Computed values

BaV6O16 (P-1)
functional: r2SCAN+U
shear modulus: 21 GPa
Young's modulus: 53 GPa

PbZr3O2 (Cmcm)
functional: r2SCAN+rVV10
volume: 17.9 Å³/atom

AlLaCa3As4 (P-43n)
functional: r²SCAN
density: 4.11 g/cm³
energy above competing phases: 43 meV/atom
cohesive energy: 4.16 eV/atom

suredaite (SnPbS3)
functional: HSE
calculated band gap: 1.60 eV
experiment: band gap = 1.05 eV (orthorhombic)

Ni2FeY2 (Cmce)
functional: r²SCAN
formation energy: -0.27 eV/atom

Mg4V3O7 (R-3)
functional: r2SCAN+U
gain of a spin spiral over the lowest collinear order: 6.0 meV per magnetic atom
twist of the spin spiral: 308 ° per nm
period of the spin spiral: 12 Å
angle from collinear of the spiral's nearest spins that turn: 79 °

Ba2LaTaO6 (C2/m)
functional: r²SCAN
net magnetic moment: 0.00 μB/atom

(12-2) Ta7Zr2Sc2C9 surface (P-1)
functional: r²SCAN
work function: 3.66 eV

Be4FeNb (F-43m)
functional: r²SCAN
calculated band gap: 0.00 eV

Cu3Mn2BaGeAs2 (P4mm)
functional: r²SCAN
volume: 18.1 Å³/atom

(101) BeIrRuMn surface (P4mm)
functional: r²SCAN
surface energy: 2.60 J/m2

Ti3HfO5 (P21)
functional: r2SCAN+U
largest atomic moment: 0.62 μB
magnetisation: 0.00 T
size of the spin polarisation at Fermi level: 0.00 %

ZrFeF7 (C2/m)
functional: r2SCAN+U+rVV10
largest atomic moment: 4.10 μB
magnetisation: 0.00 T
lead of parallel spins over the best other order: -48 meV per magnetic atom

NiSi2Se5F (P1)
functional: r2SCAN+rVV10
formation energy: -0.82 eV/atom

LuEr2C2 (P-3m1)
functional: r²SCAN
remark: 4f moments left out; the magnetic order is undecided
largest atomic moment: 0.06 μB
magnetisation: 0.08 T
size of the spin polarisation at Fermi level: 10 %

ScRh3O6 (Pc)
functional: r²SCAN
density: 7.24 g/cm³
energy above competing phases: 19 meV/atom
cohesive energy: 5.36 eV/atom

1T-SnSe2 (P-3m1)
functional: HSE
calculated band gap: 1.30 eV
experiment: band gap = 1.0 eV (n-type)

Ni2O3 (Fdd2)
functional: HSE
net magnetic moment: 0.40 μB/atom

Al2ZnSe4 (P-42c)
functional: r²SCAN
electronic permittivity by r2SCAN: 4.41

GeSe2S (Cc)
functional: r²SCAN
formation energy: -0.23 eV/atom

GaInSb4 (Cmc21)
functional: r2SCAN+rVV10
formation energy: -0.05 eV/atom

NbBiSe4 (P2/c)
functional: r2SCAN+rVV10
formation energy: -0.63 eV/atom

Sc3Sr3Sb4 (C2/m)
functional: r²SCAN
formation energy: -1.08 eV/atom

Cr6La6O17 (C2)
functional: r2SCAN+U
volume: 12.2 Å³/atom